Q: What does CCSD(T) (PySCF, basis: jun-cc-pV(T+d)Z) give for the insertion of AlF into H3Si-SnH3?
A: The ΔE‡ for insertion is 108.48 kJ/mol and the reaction energy ΔE is -61.64 kJ/mol.

Task: estimate the PET-MAD (a learned potential) result for O adsorbed on monolayer Re on Ta(110).
Answer: adsorption energy of oxygen at a coverage of 1/4 ML -5.00 eV, differential O adsorption energy from 1/4 to 1/2 ML -3.98 eV, differential O adsorption energy from 1/2 to 1 ML -3.36 eV and perpendicular O–substrate stretch at θ = 1/4 ML 386 cm^-1

Q: What does PET-MAD (a learned potential) give for O* on +2.5%-strained Pb/Pb/Y(0001)?
A: The adsorption energy of oxygen at a coverage of 1/4 ML is -2.54 eV, the differential O adsorption energy from 1/4 to 1/2 ML is -2.79 eV, the differential O adsorption energy from 1/2 to 1 ML is -2.28 eV and the perpendicular O–substrate stretch at θ = 1/4 ML is 246 cm^-1.

Q: What does r2SCAN (our DFT code) give for O/Ti(0001) at -4% strain?
A: The adsorption energy of oxygen at a coverage of 1/4 ML is -6.26 eV and the work function change at 1/4 ML is -0.14 eV.